Computed values

Task: estimate the r2SCAN+rVV10 result for BeSiO₃ (space group P2₁).
Answer: magnetization M 0.00 Bohr magnetons per atom

Q: What does r2SCAN+rVV10 give for a neutral Mo vacancy in MoSBr (space group F-43m)?
A: The M_tot(with vacancy) − M_tot(pristine) is 0.00 μB.